Calculations on SnGe2SeTe2 (space group P3m1) with PET-OMat-S (machine-learned potential) yield a cell volume per atom of 29 A^3/atom.
Calculations on ZrSn3C4 (space group P-43m) with GLLB-SC yield a directionally averaged hole effective mass (harmonic mean) of 0.774 m0.
Calculations on WP (space group I41md) with PBEsol yield a DOS near EF (about ±0.4 eV) of 0.502 states/eV per atom.
With optB88-vdW, we obtain for SnGeCSi5 (space group P1) a DOS near EF (about ±0.4 eV) of 0.140 states/eV per atom.
Calculations on a neutral C interstitial (Cᵢ) in 4H-SiC (space group No. 186) (72-atom cell, Si-rich growth conditions) with r2SCAN yield an E_form of 7.3 eV.
Calculations on the ZrTiS₄(010) surface (space group No. 11) (7.5 Å thick layer) with PBE yield an ionization potential (IP) of 6.5 eV.
Calculations on ScAl₃N₄ (space group No. 215) with LDA yield an electron effective mass of 0.70 m0.
With MACE-MPA-0 (machine-learned potential), we obtain for Sb4SeTe5 (space group Cm) a G_VRH of 12.26 GPa and a Hill-averaged Young's modulus of 30.41 GPa.